Simulation summary

LDA gives tetragonal CaAgPb2 (space group P4/nmm, tetragonal) a shear modulus (VRH average) of 17.99 GPa, a VRH Young's modulus of 48.52 GPa, an elastic stiffness coefficient c11 of 80.89 GPa, an elastic stiffness coefficient c12 of 39.29 GPa, an elastic stiffness coefficient c13 of 41.55 GPa and an elastic stiffness coefficient c33 of 74.08 GPa.
PET-OMat-S (machine-learned potential) predicts that orthorhombic Nb2Mn3Al (space group Cmmm, orthorhombic) has a shear modulus (VRH average) of 80.17 GPa, a VRH Young's modulus of 206.3 GPa, a Hill-averaged Poisson ratio of 0.287, a longitudinal wave velocity of the polycrystalline aggregate of 5.984 km s⁻¹, a transverse wave speed cT in a polycrystalline solid of 3.273 km s⁻¹ and a θD from elastic constants of 451.2 K.